Simulation summary

r²SCAN molecular dynamics gives one impact of a neutral 35 eV Ar atom on rearranged form of amorphous SiO2 with F (incident along the normal, aimed at a point 0.1 Å from the middle of the widest gap between the top atoms, on a line that passes 1.84 Å from F 0.5 Å below the top and 1.56 Å from O 1.2 Å below the top, slab at 0 K) (remark: the total energy wasn't well conserved; one trajectory, not a mean; a learned potential made the glass) a maximum recoil energy E_r,max of O slab atoms of 8.71 eV, a maximum recoil energy E_r,max of Si slab atoms of 2.67 eV and a maximum recoil energy E_r,max of F slab atoms of 1.36 eV.
PBEsol ΔSCF on r²SCAN+rVV10 geometries gives a surface Zn atom (bonded to 3 O, and to N of the adsorbate; 1.2 Å below the adsorbate-free surface's top heavy atom) beside reacted Ti(NMe2)4 (split into C6H18N3Ti (on O and Zn) and C2H6N (on Ga)) on bare a-InGaZnO4 (θ = 0.86 nm⁻²) (remark: its lab check passed, but had no case like this; one small patch, and a learned potential made the glass; other products may be lower) a ΔE_B(Zn 2p3/2) relative to the substrate line of 0.33 eV.